Computed values

A F–vacancy defect pair (F(O)–Vac(Sn)) in tetragonal rutile tin(IV) oxide (charge -2, spin 1/2, about C1 symmetry, nucleus: Sn with 6 O at 2.02 to 2.08 Å, 2.07 Å from the atom with the most spin) was studied in DFT-HSE06 (remark: the isotropic part lacks core polarization), where its smallest-magnitude principal value of the ¹¹⁹Sn hyperfine tensor equals 231 MHz, its principal ¹¹⁹Sn hyperfine coupling constant of intermediate magnitude equals 239 MHz and its largest-magnitude principal value of the ¹¹⁹Sn hyperfine tensor equals 251 MHz. Within DFT-HSE06, a N–Sn defect pair (N(Si)–Sn(Si)) in elemental silicon (charge 0, spin 1/2, about C3v symmetry, nucleus: Sn with 3 Si at 2.54 Å and 1 N at 2.84 Å, part of the defect and with the most spin) (remark: the isotropic part lacks core polarization) is found to have a smallest-magnitude principal value of the ¹¹⁹Sn hyperfine tensor of -2035 MHz, a principal ¹¹⁹Sn hyperfine coupling constant of intermediate magnitude of -2035 MHz and a largest-magnitude principal value of the ¹¹⁹Sn hyperfine tensor of -2954 MHz.